Calculated properties

Task: estimate the RPBE on r2SCAN geometries result for germanium substituting for titanium (Ge(Ti)) in titanium silicon carbide (space group P6₃/mmc) (energetically preferred site among the inequivalent ones) (remark: not checked against measurements).
Answer: solution energy of Ge relative to bulk Ge and bulk Ti 4.61 eV